Computed values

When CsPb(CO3)F (P-6m2) is calculated with r²SCAN shifted to the HSE06 gap + SOC, the refractive index n (λ → ∞) is 1.82, the high-frequency dielectric constant is 3.30, the refractive index at 589 nm is 1.87, the optical birefringence (λ → ∞) is 0.128, the refractive-index anisotropy at 589 nm is 0.139 and the Abbe number is 23.
When Rb3BP2 (C2/c) is calculated with r²SCAN+rVV10 shifted to the HSE06 gap, the refractive index n (λ → ∞) is 2.13, the high-frequency dielectric constant is 4.54, the refractive index at 589 nm is 2.36, the optical birefringence (λ → ∞) is 0.569, the refractive-index anisotropy at 589 nm is 0.888 and the absorption threshold for vertical transitions at α = 1 μm⁻¹ is 2.74 eV.
When Na2ThGeSe4 (P2/m) is calculated with r²SCAN+rVV10 shifted to the HSE06 gap, the refractive index n (λ → ∞) is 2.73, the high-frequency dielectric constant is 7.45, the refractive index at 589 nm is 3.05, the optical birefringence (λ → ∞) is 0.311, the refractive-index anisotropy at 589 nm is 0.471 and the absorption threshold for vertical transitions at α = 1 μm⁻¹ is 2.64 eV.
We ran r²SCAN+rVV10 shifted to the HSE06 gap on C13H8N2OTe (C2) and found that its refractive index n (λ → ∞) is 2.12, its high-frequency dielectric constant is 4.49, its refractive index at 589 nm is 2.57, its optical birefringence (λ → ∞) is 0.787, its refractive-index anisotropy at 589 nm is 1.486 and its absorption threshold for vertical transitions at α = 1 μm⁻¹ is 2.07 eV.
When CuGaI3Cl (P1) is calculated with r²SCAN+rVV10 shifted to the HSE06 gap, the refractive index n (λ → ∞) is 2.09, the high-frequency dielectric constant is 4.37, the refractive index at 589 nm is 2.19, the optical birefringence (λ → ∞) is 0.098, the refractive-index anisotropy at 589 nm is 0.125 and the Abbe number is 14.
When La4CoCl5 (C2/m) is calculated with r²SCAN+rVV10 shifted to the HSE06 gap, the refractive index n (λ → ∞) is 3.07, the high-frequency dielectric constant is 9.40, the refractive index at 589 nm is 2.72, the optical birefringence (λ → ∞) is 0.500, the refractive-index anisotropy at 589 nm is 0.503 and the absorption threshold for vertical transitions at α = 1 μm⁻¹ is 0.91 eV.
We ran r²SCAN+rVV10 shifted to the HSE06 gap on GdHBr2 (P63/mmc) and found that its refractive index n (λ → ∞) is 2.04, its high-frequency dielectric constant is 4.15, its refractive index at 589 nm is 2.09, its optical birefringence (λ → ∞) is 0.067, its refractive-index anisotropy at 589 nm is 0.077 and its Abbe number is 30.
When KLi2CeI6 (R3) is calculated with r²SCAN+U shifted to the HSE06 gap, the refractive index n (λ → ∞) is 1.81, the high-frequency dielectric constant is 3.29, the refractive index at 589 nm is 1.85, the optical birefringence (λ → ∞) is 0.007, the refractive-index anisotropy at 589 nm is 0.008 and the Abbe number is 32.
When Tl3TmSc2Te6 (C2/m) is calculated with r²SCAN+rVV10 shifted to the HSE06 gap, the refractive index n (λ → ∞) is 3.15, the high-frequency dielectric constant is 9.92, the refractive index at 589 nm is 3.89, the optical birefringence (λ → ∞) is 0.112, the refractive-index anisotropy at 589 nm is 0.098 and the absorption threshold for vertical transitions at α = 1 μm⁻¹ is 1.77 eV.
We ran r²SCAN shifted to the HSE06 gap on HgCrNpO6 (C2/c) and found that its refractive index n (λ → ∞) is 2.35, its high-frequency dielectric constant is 5.50, its refractive index at 589 nm is 2.69, its optical birefringence (λ → ∞) is 0.405, its refractive-index anisotropy at 589 nm is 0.592 and its absorption threshold for vertical transitions at α = 1 μm⁻¹ is 2.10 eV.
We ran r²SCAN shifted to the HSE06 gap on SnB2O3F2 (P31m) and found that its refractive index n (λ → ∞) is 1.80, its high-frequency dielectric constant is 3.24, its refractive index at 589 nm is 1.83, its optical birefringence (λ → ∞) is 0.015, its refractive-index anisotropy at 589 nm is 0.017 and its Abbe number is 39.
When C8H7BrClNO (P21/c) is calculated with r²SCAN+rVV10 shifted to the HSE06 gap, the refractive index n (λ → ∞) is 1.79, the high-frequency dielectric constant is 3.21, the refractive index at 589 nm is 1.84, the optical birefringence (λ → ∞) is 0.198, the refractive-index anisotropy at 589 nm is 0.228 and the Abbe number is 24.
We ran r²SCAN shifted to the HSE06 gap on AcZn2PN4 (I-42m) and found that its refractive index n (λ → ∞) is 2.36, its high-frequency dielectric constant is 5.57, its refractive index at 589 nm is 2.44, its optical birefringence (λ → ∞) is 0.091, its refractive-index anisotropy at 589 nm is 0.096 and its Abbe number is 24.
We ran r²SCAN shifted to the HSE06 gap on Rb2CrMoN4 (R3) and found that its refractive index n (λ → ∞) is 3.21, its high-frequency dielectric constant is 10.3, its refractive index at 589 nm is 4.79, its optical birefringence (λ → ∞) is 0.069, its refractive-index anisotropy at 589 nm is 0.043 and its absorption threshold for vertical transitions at α = 1 μm⁻¹ is 1.54 eV.
We ran r²SCAN shifted to the HSE06 gap on CuInZrSe2S (Cmcm) and found that its refractive index n (λ → ∞) is 3.54, its high-frequency dielectric constant is 12.5, its refractive index at 589 nm is 4.24, its optical birefringence (λ → ∞) is 0.152, its refractive-index anisotropy at 589 nm is 1.184 and its absorption threshold for vertical transitions at α = 1 μm⁻¹ is 1.06 eV.
We ran r²SCAN+rVV10 shifted to the HSE06 gap on C16H14N2OS2 (C2) and found that its refractive index n (λ → ∞) is 1.92, its high-frequency dielectric constant is 3.68, its refractive index at 589 nm is 2.14, its optical birefringence (λ → ∞) is 0.303, its refractive-index anisotropy at 589 nm is 0.668 and its Abbe number is 2.6.
We ran r²SCAN shifted to the HSE06 gap on Cu2FeGeS4 (I-4) and found that its refractive index n (λ → ∞) is 2.84, its high-frequency dielectric constant is 8.08, its refractive index at 589 nm is 3.35, its optical birefringence (λ → ∞) is 0.015, its refractive-index anisotropy at 589 nm is 0.214 and its absorption threshold for vertical transitions at α = 1 μm⁻¹ is 1.93 eV.
When tavorite-type V(PO4)F is calculated with r²SCAN+U shifted to the HSE06 gap, the refractive index n (λ → ∞) is 1.95, the high-frequency dielectric constant is 3.78, the refractive index at 589 nm is 2.03, the optical birefringence (λ → ∞) is 0.373, the refractive-index anisotropy at 589 nm is 0.454 and the Abbe number is 14.
We ran r²SCAN shifted to the HSE06 gap on CoGa2Se4 (I-4) and found that its refractive index n (λ → ∞) is 2.55, its high-frequency dielectric constant is 6.50, its refractive index at 589 nm is 2.75, its optical birefringence (λ → ∞) is 0.033, its refractive-index anisotropy at 589 nm is 0.056 and its absorption threshold for vertical transitions at α = 1 μm⁻¹ is 2.79 eV.
When NaCo2F5 (Cmcm) is calculated with r²SCAN+U shifted to the HSE06 gap, the refractive index n (λ → ∞) is 1.47, the high-frequency dielectric constant is 2.17, the refractive index at 589 nm is 1.48, the optical birefringence (λ → ∞) is 0.010, the refractive-index anisotropy at 589 nm is 0.010 and the Abbe number is 61.
When BaCuCl3 (P21/c) is calculated with r²SCAN+rVV10 shifted to the HSE06 gap, the refractive index n (λ → ∞) is 1.82, the high-frequency dielectric constant is 3.32, the refractive index at 589 nm is 1.86, the optical birefringence (λ → ∞) is 0.025, the refractive-index anisotropy at 589 nm is 0.027 and the Abbe number is 35.
When Sr4HfN4 (P-1) is calculated with r²SCAN shifted to the HSE06 gap, the refractive index n (λ → ∞) is 2.34, the high-frequency dielectric constant is 5.45, the refractive index at 589 nm is 2.54, the optical birefringence (λ → ∞) is 0.071, the refractive-index anisotropy at 589 nm is 0.135 and the absorption threshold for vertical transitions at α = 1 μm⁻¹ is 2.49 eV.
When Na6ZnSn2 (C2/m) is calculated with r²SCAN shifted to the HSE06 gap, the refractive index n (λ → ∞) is 4.06, the high-frequency dielectric constant is 16.5, the refractive index at 589 nm is 2.93, the optical birefringence (λ → ∞) is 1.248, the refractive-index anisotropy at 589 nm is 0.665 and the absorption threshold for vertical transitions at α = 1 μm⁻¹ is 0.74 eV.
We ran r²SCAN shifted to the HSE06 gap on ordered Cd0.5Zn0.5GeAs2 (I-4) and found that its refractive index n (λ → ∞) is 3.59, its high-frequency dielectric constant is 12.9, its refractive index at 589 nm is 4.60, its optical birefringence (λ → ∞) is 0.067, its refractive-index anisotropy at 589 nm is 0.023 and its absorption threshold for vertical transitions at α = 1 μm⁻¹ is 0.83 eV.